Simulation summary

formula	symmetry	case	method	atomic volume [Å³ per atom]
CoIrHf3Si4	Cm	-	HSE	15.6
LiNbPtZn	F-43m, cubic	-	N12	14.3
NbRuO4	Cmmm, orthorhombic	-	GGA-PBEsol	11.0
GaAl3As4	R3m, rhombohedral	-	WC	23.3
chloroform (CHCl3)	P63, hexagonal	at a pressure of 3 GPa	r2SCAN+D3(BJ)	16.9
EuCu	P63/mmc, hexagonal	-	SevenNet-l3i5 (machine-learned potential)	28.3
Ca4O2TeSe	Amm2, orthorhombic	-	SG4	22.1
Bi2STeH2	P-3m1	-	r²SCAN	19.2